| Compound | Space group | Case | Method | Electron work function [eV] | measured |
|---|---|---|---|---|---|
| alpha-elemental mercury | - | (01-15) facet | r2SCAN+rVV10 | 4.3 | Hg (solid, R-3m): work function 4.49 eV (83 to 234 K, photoelectric threshold) |
| ScNb2Os4Al | P4/mmm | (113) facet | r2SCAN | 3.9 | - |
| TaNiBe | P4/nmm | (111) facet | r2SCAN | 4.5 | - |
| HfTa | Cmmm | (011) facet | r2SCAN | 3.6 | - |